With r2SCAN, we obtain for an H atom (neighbours Ga at 1.72 Å (which has 5 O), Zn at 2.18 Å (4 O), In at 2.18 Å (5 O); nearest O at 2.41 and 2.42 Å) at interstitial H (charge -1; as H on metal; nearest metals Ga at 1.7 Å, Zn at 2.2 Å, In at 2.2 Å, Zn at 2.8 Å and In at 3.1 Å) in amorphous In-Ga-Zn oxide (In:Ga:Zn = 1:1:2) (remark: such values missed their lab check, which had only other elements; a learned potential made the glass; usually not the lowest form at this charge) a C_Q (e²qQ/h) of ²H of 0.032 MHz and a η (EFG) of 0.75.
Calculations on NH2 adsorbed on GaN(10-10), with one F on each top Ga and one H on each top N (coverage 1.01 per nm², intact) with ωB97M-V//r²SCAN+rVV10 (remark: not checked against measurements) yield an Ead (negative values indicate attraction to the surface) of -0.62 eV.
Calculations on a Zn atom (neighbours O at 1.91, 1.98, 2.00 and 2.04 Å; nearest metal Ga at 3.11 Å; 2.27 Å from the defect) at interstitial H (charge +1; as a hydroxyl; nearest metals Zn at 2.3 Å, Ga at 2.3 Å, Zn at 2.4 Å, Ga at 2.6 Å and Ga at 2.6 Å) in gallium zinc oxide (amorphous, 1 Ga per 1 Zn) with LAK ΔSCF on r²SCAN geometries (remark: not checked against measurements; a learned potential made the glass; without the cell's charged background, about 0.2 eV higher per unit of positive charge) yield a Zn 2p core-level shift (CLS) from the mean Zn binding energy in the pristine film of 0.12 eV.
Calculations on an ordered monolayer of the sulfonic acid C6H6O3S (R-SO3H → RSO3* + ½ H2, R = phenyl) on clean Ta(110) (coverage 3.72 molecules nm⁻², 2 per surface cell) with r²SCAN+rVV10 on rev-vdW-DF2 geometries (remark: not checked against measurements) yield a work function of the bare surface of 5.02 eV.
Calculations on a neutral S atom on C's site in H-covered (111) surface of diamond (slab model with a 0.88 nm² lateral cell) with r²SCAN+rVV10 (remark: a carrier lies partly on the slab's underside; includes a rearrangement of the surface) yield a Bader partial charge on sulfur in the 2nd atomic layer of 0.27 e.
Calculations on an ordered monolayer of the phosphonic acid C2H7O3P (R-PO(OH)2 → RPO3H* + ½ H2, R = ethyl) on clean Rh(111) (coverage 4.02 molecules nm⁻², 1 per surface cell) with optB88-vdW on rev-vdW-DF2 geometries (remark: this kind of calculation missed its lab check; such changes were mostly too negative; noisy by about 0.05 eV) yield a WF shift vs. uncoated substrate of -1.57 eV.
With HSE06, we obtain for an Y_Hf-Ta_Hf pair in HfO2 in Pca21, No. 29 (charge +1, spin 1/2, about C1 symmetry, nucleus: Hf with 7 O at 2.05 to 2.21 Å, 2.15 Å from the atom with the most spin) (remark: the electron may be partly the host's own; the isotropic part lacks core polarization) a principal component of A(¹⁷⁷Hf) with the smallest absolute value of -19.4 MHz, a ¹⁷⁷Hf principal hyperfine coupling constant (middle by magnitude) of -20.8 MHz and a principal component of A(¹⁷⁷Hf) with the largest absolute value of -22.1 MHz.
With PBEsol ΔSCF on r²SCAN+rVV10 geometries, we obtain for a Cl atom (in Cl4Mo; bonded to Mo, and to Au of the surface; one of 2 alike) of the adsorbed product of the step MoCl5 → MoCl4* + Cl* on clean Au(111) (surface coverage 0.86 nm⁻²) (remark: its lab check passed, but had no case like this; the real surface's full reconstruction is left out; the product may have lower forms) a Cl 2p3/2 core-level binding energy relative to EF (calibrated against one experimental peak) of 197.72 eV.
With RPBE//r²SCAN+rVV10, we obtain for the ligand transfer O* + PF5 → O-PF4* + F*, which hands F to a top Si atom (originally bonded to 4 O) on amorphous SiO2 presenting 1.4 free OH per nm² (periodic surface cell, 1.45 nm² in area) (remark: not checked against measurements; one patch of a glass that a learned potential made; other bonds change too; the site is in a strained three-membered ring; the surface is metastable, as it has a lower form) a reverse barrier of 1.78 eV.
With r²SCAN+rVV10, we obtain for one H2 molecule on free-standing graphene with a 16-atom hole (four rings, fused as in pyrene) whose 10 rim atoms are replaced by O (at its physisorption site) a centre-of-mass height above the mid-plane of the sheet of 2.21 angstrom, a radial distance of the mass center from the surface normal through the defect center of 2.75 angstrom, a tilt angle θ between the molecular axis and the 2D sheet's normal of 28 deg, a Bader net charge Q_mol on the molecule of 0.00 e, a nearest H–O distance (H in the molecule, O in the sheet) of 2.74 angstrom and a H–H separation within the guest molecule of 0.743 angstrom.
With HISS, we obtain for a germanium vacancy close to the Ge(001)/SiO2 interface (site with 4 bonded Ge neighbours, 7.7 Å into Ge from interface 1) (remark: one site in one model; one charge is only metastable; not converged with the cell's size; the same calculation in HSE06 missed its lab check) a +1/0 trap level above the germanium valence band edge of -0.04 eV and a -3/-4 trap level above the germanium valence band edge of 1.18 eV.
With PBEsol on r²SCAN geometries, we obtain for a Rh_Ni center in NiSi in Pnma, No. 62 (rich limits from the elemental reference phases or the onset of spontaneous vacancy formation, neglecting secondary compound phases) (remark: not checked against measurements) a Rh impurity formation energy in the Ni-rich limit, referenced to bulk Rh of -0.50 eV and a Rh impurity formation energy in the Si-rich limit, referenced to bulk Rh of -1.68 eV.
Calculations on gaseous Hf(CF3)(NMe2)3 (name: tris(dimethylamido)(trifluoromethyl)hafnium) with PBE0-D3(BJ)//ωB97X-D3(BJ) (remark: not checked against measurements; the ion is at best metastable; a dipole-bound anion wouldn't show in this basis) yield an adiabatic electron affinity of -0.18 eV.
Calculations on an O atom (bonded to 3 Ga; 3.39 Å from the defect) at interstitial H (charge +1; as a hydroxyl; nearest metals Ga at 2.3 Å, Ga at 2.5 Å, In at 2.8 Å, Ga at 2.8 Å and In at 3.3 Å) in indium gallium oxide (amorphous, 1 In per 5 Ga) with HSE06 on r²SCAN geometries (remark: such values missed their lab check; a learned potential made the glass; includes a lasting rearrangement of the glass) yield a ¹⁷O NMR quadrupolar coupling parameter C_Q of 4.18 MHz.
With PBE0-D3(BJ) on r²SCAN+rVV10 geometries, we obtain for the reaction Al-N + NH3 → Al-NH2 + H-N of one molecule with one Al-N bond in Al3O3N in non-crystalline form (one typical bond, r(Al–N) = 1.91 Å, CN(attacked Al) = 1 O + 3 N, CN(leaving N) = 4 Al, θ at N = 87°, 113°, 114° relative to the bond) (remark: barely checked against measurements; a learned potential made the glass; other bonds change too; probably about 0.2 eV too low, to judge by coupled cluster on molecules; the search is unsure in glasses with a metal; the attacked bond doesn't fully break) a saddle-point energy (isolated molecule + pristine glass taken as zero) of 3.21 eV.
With r2SCAN, we obtain for one impact of a neutral 15 eV Ar atom on monolayer of WSe2 (incident along the normal, aimed at a point 0.1 Å from the highest atom, which is Se, on a line that passes 0.10 Å from Se at the top and 1.81 Å from W 1.7 Å below the top, slab at 0 K, at the moment of the greatest force on the projectile) (remark: not checked against measurements; one trajectory, not a mean) an E_pot − E_pot(slab at rest, projectile at ∞) of 10.45 eV.
Calculations on GaAs (F-43m) with a substitutional zirconium concentration of 1.4×10²¹ cm⁻³ (6.25% of the gallium sublattice) (neutral dopants on a regular lattice, r2SCAN cell of the dopant-free crystal, SOC off) with r2SCAN (remark: not checked against measurements) yield a position of the L conduction-band minimum relative to Ec before doping of 0.411 eV and a doping shift ΔEL − ΔEc of the CB valley at L relative to the band edge of -0.090 eV.
Calculations on V_O + H near the interface of a-HfO2 on a-Al2O3 (within non-crystalline Al2O3, 0.1 Å from interface no. 1) with r2SCAN (remark: one site in one model; the passivant doesn't stay bonded at the defect; the defect moves or rebonds away from this site; its depth differs with its charge; the same calculation in HSE06 missed its lab check) yield a (+3/+1) charge transition level above the a-HfO2 VBM of 2.88 eV.
Calculations on an Ir atom (bonded to 5 C, and to O and 3 Ir of the surface) of intact adsorbed (1,3-cyclohexadiene)(methylcyclopentadienyl)iridium on (2×2)-O_fcc/Ir(111) at θ_O = 0.25 (surface coverage 0.98 nm⁻²) with r²SCAN+rVV10 (remark: partly dissociated, with a bond stretched by over 18%; a bond of the surface opens) yield a d_min(Ir–C) of 2.15 angstrom, a longest Ir-C bond distance of 2.23 angstrom, an Ir(adsorbate)-O(surface) bond distance of 2.12 angstrom, a shortest bond length Ir-Ir (to the surface) of 2.70 Å, a longest bond length Ir-Ir (to the surface) of 3.10 Å and a Δz above the uppermost heavy atom of the adsorbate-free surface of 1.1 angstrom.
Calculations on the gas-phase reaction BMe2(O2CH) → BMe2 + O2CH with CCSD(T)//PBE0-D3(BJ) (remark: not checked against measurements; a large T1 diagnostic; the program warned about an electronic state) yield a BDE at 298 K of 560.9 kJ mol⁻¹.
With r2SCAN, we obtain for Pt at the coincidence interface of Rh(111) with Al-terminated α-Al2O3(0001) (most stable site, one solute atom per 0.75 nm², matched at 3:1 surface cells, rotated by 30°, Al2O3 strained by -2.2% and -2.2%) (remark: an idealized interface, with no sites tried inside the Al2O3; the host has moments that may be an artifact) a distance from the Pt solute to the nearest O atom of 2.48 angstrom, a distance from the Pt solute to the nearest Al atom of 2.53 angstrom, a distance from the Pt solute to the nearest Rh atom of 2.63 angstrom, a Hirshfeld magnetic moment of the Pt solute of 0.01 Bohr magnetons and a Voronoi volume VV of solute Pt of 14.0 Å^3.
Calculations on an O atom (bonded to 2 Ga and 1 Zn; 3.69 Å from the defect) at an O vacancy holding one H (charge -1; as H on metal; the missing O was bonded to 1 In, 1 Ga and 2 Zn; nearest metals Ga at 1.8 Å, Zn at 2.1 Å, In at 2.4 Å, Zn at 2.7 Å and Ga at 3.2 Å) in amorphous In-Ga-Zn oxide (In:Ga:Zn = 3:2:1) with HSE06 on r²SCAN geometries (remark: such values missed their lab check; a learned potential made the glass; it may ionize in a larger cell; metals trap two of the electrons, and in HSE06 such forms are almost never as stable as charge +1) yield a ¹⁷O NMR quadrupolar coupling parameter C_Q of 5.63 MHz.
Calculations on the reaction Ga(C2H5)2* → GaH(C2H5)* + C2H4(g) (β-hydride elimination; the group's β H atom goes to the Ga atom that bore the alkyl) at the two atoms of one dimer (Ge-Ga(C2H5)2 and Ge-H) on otherwise H-covered Si(001)-2×1, with its top layer of Ge (simulation box cross-sectional area: 2.36 nm2) with r²SCAN+rVV10 (remark: not checked against measurements) yield an activation energy of 1.30 eV, a reverse energy barrier from the product state before desorption of 0.43 eV and an overall energy barrier including desorption (largest rise from any state to a subsequent one) of 1.48 eV.
Calculations on a Zn atom (bonded to 4 O; 3.04 Å from the defect) at an O vacancy (charge +2; the missing O was bonded to 3 In; nearest metals In at 2.3 Å, In at 2.7 Å, In at 2.8 Å, Zn at 2.9 Å and Zn at 3.0 Å) in amorphous In-Zn oxide (In:Zn = 2:1) with r2SCAN (remark: not checked against measurements; a learned potential made the glass; includes a lasting rearrangement of the glass; without the cell's charged background, about 0.2 eV higher per unit of positive charge; with the core hole its sign may differ) yield an initial-state Zn 1s binding energy relative to the average for zinc in the defect-free film of 0.28 eV and a change in the atom's initial-state Zn 1s binding energy on introducing the defect of 0.27 eV.
Calculations on the single-electron reduction of the [Ni(NH3)4(H2O)2]³⁺ complex to [Ni(NH3)4(H2O)2]²⁺ in water with ωB97M-V/C-PCM//B3LYP-D4 with no outer waters and a literature proton hydration energy (remark: the same calculation in ωB97M-V/SMD missed its lab check) yield a standard redox potential (vs. SHE) of 2.46 V.
With HSE06 ΔSCF on r²SCAN geometries, we obtain for the metal atom (of those within 4 Å) whose 1s level changes most at an O vacancy (charge +2) in amorphous Ga-Zn oxide (Ga:Zn = 1:5) (remark: not checked against measurements; a learned potential made the glass; without the cell's charged background, about 0.2 eV higher per unit of positive charge; some sites include a lasting rearrangement of the glass) a site-averaged Ga 2p CLS (4 Ga sites, site BE minus mean Ga BE in the defect-free film) of 1.04 eV, a ΔEB(Ga 2p) relative to the Ga average in the defect-free film (minimum of 4 Ga sites) of 0.61 eV, a highest gallium 2p binding-energy shift among the 4 sites occupied by gallium, with that element's mean in the defect-free film taken as zero of 1.39 eV, a site-averaged Zn 2p CLS (25 Zn sites, site BE minus mean Zn BE in the defect-free film) of 0.96 eV, a ΔEB(Zn 2p) relative to the Zn average in the defect-free film (minimum of 25 Zn sites) of -0.19 eV and a highest zinc 2p binding-energy shift among the 25 sites occupied by zinc, with that element's mean in the defect-free film taken as zero of 2.12 eV.
With HSE06, we obtain for a Te_Si-Bi_Si pair in Si (total magnetization (μB): 1 for q = +2, 0 for q = +1) (remark: one charge is never the lowest (negative U); it has rearranged away from the named sites; the pair isn't bound at some charges; one vibration describes it poorly; such barriers missed their lab check, and real ones can be far lower) a classical activation energy for hole capture at charge +1, from the CC diagram of 0.11 eV and a hole capture barrier from Marcus theory (initial charge state +1) of 0.09 eV.
With r2SCAN, we obtain for Fe at the Ru(0001)/TiN(111) coincidence interface with Ti-terminated TiN (substitutional solute on the Ru sublattice at 1.2 Å from the interfacial plane, 1.01 nm² per solute, 16:13 supercell matching, rotation 13.9°, in-plane strain in TiN of 0.3% and 0.3%) (remark: not checked against measurements; an idealized interface, with no sites tried inside the TiN) a segregation energy ΔE_seg from a bulk Ru substitutional site (negative if bound) of -0.25 eV.
With r²SCAN+rVV10//rev-vdW-DF2, we obtain for the net reaction Mo(PF3)6(g) + 2SiCl4(g) + 4H2(g) = MoSi2(s) + 6PF3(g) + 8HCl(g) (remark: this method missed its lab check, putting depositions too far uphill) a reaction free energy at 200 °C with each gas at 1 bar of 3.18 eV, a reaction free energy at 300 °C with each gas at 1 bar of 2.02 eV and a reaction free energy at 400 °C with each gas at 1 bar of 0.88 eV.
With PBEsol ΔSCF on r²SCAN geometries, we obtain for a Sc_Mg-Ga_Mg pair in MgO (charge 0, atom: O with 4 Mg at 1.90 to 2.15 Å, 1 Sc at 2.11 Å and 1 Ga at 2.47 Å, 2.1 Å from the defect) (remark: such values missed their lab check) an O 1s XPS chemical shift relative to the defect-free host of -0.82 eV.
Calculations on vanadium replacing silicon next to aluminum replacing silicon in 4H-SiC (4H polytype, charge -1, spin 1/2, on the hexagonal site of Si and the quasi-cubic site of Si, about Cs symmetry, nucleus: Si with 4 C at 1.84 to 1.90 Å, 3.11 Å from the atom with the most spin, mean of 2 alike) with HSE06 (remark: the isotropic part lacks core polarization) yield a ²⁹Si Fermi contact term of -26.6 MHz and an axial spin-dipolar term b of the ²⁹Si A-tensor (A∥ = a_iso + 2b) of -1.64 MHz.
With r2SCAN, we obtain for an O atom (bonded to 3 Ga; 3.31 Å from the defect) at interstitial H (charge -1; as a hydroxyl; nearest metals Ga at 2.3 Å, Ga at 2.3 Å, Ga at 2.4 Å, Ga at 2.5 Å and Ga at 2.9 Å) in am-Ga2O3 (remark: not checked against measurements; a learned potential made the glass; metals trap two of the electrons; includes a lasting rearrangement of the glass; without the cell's charged background, about 0.2 eV higher per unit of positive charge; with the core hole its sign may differ) an initial-state O 1s binding energy relative to the average for oxygen in the defect-free film of -0.02 eV and a change in the atom's initial-state O 1s binding energy on introducing the defect of 0.12 eV.